| compound | case | functional | remark | result |
|---|---|---|---|---|
| non-crystalline Zr2Al2O7 | reaction Zr-O + H2 → Zr-H + H-O of one molecule with one Zr-O bond, at one 2 Å bond picked for a low product, with the attacked Zr bonded to 6 O, and the leaving O to 3 Zr at angles of 103° and 126° to the bond, with the molecule beside it, before it reacts | r2SCAN+rVV10 | a learned potential made the glass; other bonds change too | Zr–O distance (attacked atom to leaving atom) 2.01 Å; Zr(attacked)–H(attacking, from the molecule) distance 2.92 Å; H(attacking)–H(transferred) distance 0.76 Å; separation between the departing oxygen and the hydrogen being transferred 2.38 Å |
| rutile germanium dioxide | nitrogen–vacancy complex (N_O–V_O), charge -1, C1 symmetry | r²SCAN | - | interatomic distance d_N–Ge from the defect N, averaged over 3 adjacent Ge atoms 1.830 Å; total magnetic moment (spin contribution) 0 Bohr magnetons |
| TiBr4 + CH3C(O)OH → Ti(CH3C(O)O)Br3 + HBr (protonolysis, gas phase) | - | ωB97M-V//ωB97X-D3(BJ) | this method missed its lab check on activation energies | singlet TS enthalpy relative to isolated reactants (T = 298 K) 6.5 kJ mol⁻¹ |
| a-In–Ga–Zn–O with cation ratio In:Ga:Zn = 2:3:1 | O atom (bonded to 1 In and 2 Ga; 2.65 Å from the defect) at an O vacancy holding one H (charge -1; as H on metal; the missing O was bonded to 1 In and 2 Ga; nearest metals Ga at 1.7 Å, In at 1.8 Å, Ga at 2.1 Å, Ga at 3.0 Å and Ga at 3.5 Å) | HSE06 on r2SCAN geometries | such values missed their lab check; a learned potential made the glass; the structure isn't a minimum in HSE06; metals trap two of the electrons, and in HSE06 such forms are almost never as stable as charge +1; includes a lasting rearrangement of the glass | nuclear quadrupole coupling constant C_Q of ¹⁷O 5.11 MHz |
| O_i in the interfacial region of HfO2 on Si(001) | 0.5 Å into the amorphous HfO2 from interface 1, the upper (001) face of Si against HfO2, bonded to 1 Hf + 2 Si at charge 0, bonded to 1 Hf + 1 Si at charge -2 | r²SCAN | one site in one model; one charge is only metastable; includes a wider rearrangement of the stack; the defect moves or rebonds away from this site; not converged with the cell's size; the same calculation in HSE06 missed its lab check | 0/-2 CTL with respect to the VBM of Si 1.30 eV |
| clean Ru(0001) | band of the Ru-F stretch of F bonded to Ru and W (mixed with the skeletal bend at W bonded to five F and three Ru; one mode per cell) at the reacting site before the step WF5* → WF4* + F* (earlier: WF6 dissociates at its bond to F), 1.0 nm² cell | rev-vdW-DF2 | - | average bond length for the stretching mode 2.260 Å |
| near-interface O interstitial at Al2O3 on Al0.25Ga0.75N(0001) | 5.9 Å into the Al0.25Ga0.75N from interface 1, the Ga face, (0001), of Al0.25Ga0.75N against Al2O3, bonded to 1 Al + 3 Ga at charge +2, bonded to 1 Al + 2 Ga at charge -2 | HSE06 | one site in one model; a metastable level; its depth differs with its charge; this method missed its lab check | trap energy ET − EV for the -1/-2 transition, with respect to the Al0.25Ga0.75N valence band 2.48 eV; (-1/-2) charge transition level below the CBM of Al0.25Ga0.75N 1.23 eV; defect level (-1/-2) above EV of a-Al2O3 2.68 eV; E_CBM(a-Al2O3) − ε(-1/-2) 2.75 eV |
| a-In–Ga–Zn–O with cation ratio In:Ga:Zn = 1:4:1 | O atom (bonded to 1 In and 2 Ga; 2.91 Å from the defect) at an O vacancy holding one H (charge +1; as H on metal; the missing O was bonded to 1 In, 2 Ga and 1 Zn; nearest metals Ga at 1.8 Å, In at 2.3 Å, Ga at 2.8 Å, Zn at 2.9 Å and Zn at 3.2 Å) | HSE06 on r2SCAN geometries | such values missed their lab check; a learned potential made the glass | nuclear quadrupole coupling constant C_Q of ¹⁷O 6.11 MHz |
| gaseous Mo(tBu)F5 | name: (tert-butyl)pentafluoromolybdenum | G0W0@ωB97X-D3(BJ)//ωB97X-D3(BJ) | not checked against measurements | binding energy of occupied level 1, counted from the highest, with levels of like energy grouped 10.5 eV; binding energy of occupied level 2, counted from the highest, with levels of like energy grouped 12.9 eV; binding energy of occupied level 3, counted from the highest, with levels of like energy grouped 13.7 eV; binding energy of occupied level 4, counted from the highest, with levels of like energy grouped 13.7 eV; binding energy of occupied level 5, counted from the highest, with levels of like energy grouped 14.0 eV; binding energy of occupied level 6, counted from the highest, with levels of like energy grouped 14.2 eV |
| gaseous SbCl2(SMe2) | name: dichloro(dimethyl sulfide)antimony | ωB97M-V//ωB97X-D3(BJ) | not checked against measurements | adiabatic ionization potential 6.34 eV |
| two-dimensional TiOI2 monolayer with the NbOI2-type lattice | relaxed from a polar start | LDA | not checked against measurements | unit-cell length along the metal–oxygen chain direction 3.689 Å; repeat distance along the halogen-bridged axis 7.640 Å |
| one Pt atom on free-standing pristine monolayer 1H-MoS2, at 6% biaxial tension | - | HSE06+rVV10 on r2SCAN+rVV10 geometries | not checked against measurements; assumes that the spin changes freely | permeation barrier across the sheet, referenced to the landing site 0.78 eV |
| H interstitial in amorphous Sn-Zn-O (Sn:Zn = 1:2) | 154-atom sample no. 6, Fermi level at the conduction band minimum, against ½H2 | HSE06 | a learned potential made the glass; the activation energy is too high, to judge by measurements on In-Ga-Zn oxides | combined formation (lowest) and long-range migration energy, E_f + Eb, in the +1 charge state 0.33 eV |
| oxidation of the In–P bond in the InP cluster model In(OH)2(H2O)-PH2 by H2O2 in aqueous solution | no further explicit waters, etchant at 1 mol/L, an alternative to the lowest path found, multistep oxidation | r2SCAN-D4/SMD//B3LYP-D4 | this method missed its lab check; the vibrations don't confirm a saddle; the metal has fewer neighbors than in many solids, so may react far more easily than its film; the metal may hold too few waters; ωB97M-V's barriers on metals are below measured ones | ΔG‡ at 25 °C (maximum rise in G from the reactants or any prior minimum) 73.6 kJ mol⁻¹ |
| Si on Ga's site with added H near the interface of amorphous Al2O3 on β-Ga2O3(-201) | 2.3 Å into the β-Ga2O3 from interface 1 | r²SCAN | one site in one model; its depth differs with its charge; this method missed its lab check | d(O-H), q = +2 1.005 Å; harmonic wavenumber of the O-H stretching vibration for charge state +2 2915 cm^-1; anharmonic O-H stretch wavenumber, charge state +2 2485 cm^-1; harmonic O–D stretching frequency, charge state +2 2122 cm^-1; anharmonic O-deuterium stretching vibrational frequency in the +2 charge state 1900 cm^-1 |
| cubic zinc sulfide | chlorine–sodium complex (Cl_S–Na_Zn), charge 0 | r²SCAN | - | Zn Bader charge (mean of 3 atoms, 3.0 Å from defect centre) 0.96 e; S Bader charge (mean of 3 atoms, 3.3 Å from defect centre) -1.02 e; S Bader charge (mean of 5 atoms, 3.9 Å from defect centre) -0.94 e; S Bader charge (mean of 3 atoms, 4.6 Å from defect centre) -0.93 e; Zn Bader charge (mean of 2 atoms, 5.1 Å from defect centre) 0.94 e |
| vacancy-compensated La-doped Pca2₁ HfO2, La on 6.25% of cation sites and vacancies on 1.56% of O sites | (001) film at -3% biaxial strain, one quasi-random Hf30La2O63 cell, uniform polarization reversal through the tetragonal structure | PBEsol | the same calculation in r2SCAN+rVV10 missed its lab check; the tetragonal structure is distorted; real films switch at far lower fields | intrinsic coercive field for forward switching, from the steepest slope of the energy path 20.9 MV/cm; intrinsic coercive field from the maximum slope of the switching path, backward 13.3 MV/cm |
| Ga(CH3)3 + HN(CH3)2 → Ga(N(CH3)2)(CH3)2 + CH4 (protonolysis, gas phase) | - | ωB97M-V//ωB97X-D3(BJ) | - | κ_Eckart (highest TS, 100 °C) 6.4; κ_Eckart (highest TS, 200 °C) 2.9; κ_Eckart (highest TS, 300 °C) 2; κ_Eckart (highest TS, 400 °C) 1.6 |
| the reaction NiCp(NO)* → Ni(cyclo[CCHCHCHCH])(NO)* + H* on Ni/Si-terminated NiSi(111) precovered with 4.3 I per nm² | 1.16 nm² cell | rev-vdW-DF2 | this method missed its lab check on clean surfaces' barriers; the barrier may be too high, as the path starts above the reactants' lowest state; the layer rearranges into a higher form than its reference, and a lower one may exist | transition-state energy referenced to the vapor-phase reactant 0.07 eV; transition-state destabilisation relative to the clean surface, both energies referenced to the gas (positive = less stable) 1.18 eV |
| AlN (aluminum nitride) | hafnium–oxygen complex (Hf_Al–O_N), charge -1, spin 1/2, about Cs symmetry, nucleus: Al with 4 N at 1.88 to 1.89 Å, 5.32 Å from the atom with the most spin, mean of 2 alike | HSE06 | the isotropic part lacks core polarization | smallest-magnitude principal value of the ²⁷Al hyperfine tensor 17.9 MHz; principal ²⁷Al hyperfine coupling of second-largest magnitude 18.0 MHz; largest-magnitude principal component of A(²⁷Al) 21.7 MHz |
| O_N-doped cubic BN (F-43m) at 3.12% N-site occupancy (2.7×10^21 cm^-3) | periodic array of neutral dopants, at the undoped r2SCAN lattice, no spin-orbit coupling | TASK on r2SCAN geometries | the same calculation in HSE06 missed its lab check | optical mass for the same number of electrons added to the frozen bands of the undoped host 0.420 m_0; unscreened Drude plasma frequency of the pure host with equivalent rigid-band electron doping 2.95 eV |
| Cl-terminated Si0.5Ge0.5(100)-(2×1) with one Cl per dimer atom | etch step (*Si)GeCl3 + *Ge-Cl → *Si + *Ge + GeCl4(g) (GeCl4 leaving, with a neighbour's Cl; once the site has reacted with 2 Cl2), at the Ge that starts bonded to Cl at 2.18, Cl at 2.18, Cl at 2.19, Cl at 2.78 and Si at 2.53 Å, whose 2.53 Å bond breaks, 1.22 nm² cell | rev-vdW-DF2//r2SCAN+rVV10 | r2SCAN+rVV10 missed its lab check on barriers; a higher saddle may lie on the way; includes the strain of a crowded layer; may include the relief of strain in an etched pit; one random arrangement of the alloy; the saddle covers only a later part of the step; the saddle covers only part of the step | transition-state energy relative to the adsorbed products 0.76 eV |
| a-In–Ga–Zn–O with cation ratio In:Ga:Zn = 3:2:1 | Zn atom (with a share of the trapped electrons; neighbours O at 1.94, 2.04 and 2.21 Å; nearest metal Ga at 2.51 Å; 1.56 Å from the defect) at an O vacancy (charge 0; the missing O was bonded to 1 Ga and 3 Zn; nearest metals Zn at 1.6 Å, Ga at 1.7 Å, Zn at 2.3 Å, Zn at 2.5 Å and In at 3.2 Å) | HSE06 ΔSCF on r2SCAN geometries | not checked against measurements; a learned potential made the glass | Zn 2p BE shift vs. mean Zn BE of the defect-free film -0.23 eV |
| α-cristobalite SiO2(101) with 4.9 NH2 per nm² | band of the Si-N stretch of NH2 bonded to Si (mixed with the motion of the slab's own bonds; 7 modes per cell) at the reacting site before the step N-H* + HfCl4 → N-HfCl3* + HCl, 1.6 nm² cell | HSE06-D3(BJ) | not checked against measurements; one of several forms of this termination | IIR per cell (E ⊥ surface) 230 km/mol |